formula	symmetry	case	functional	atomic volume [A^3/atom]
TeSe5	C2	at 4.5 GPa	DFT (PBE)	24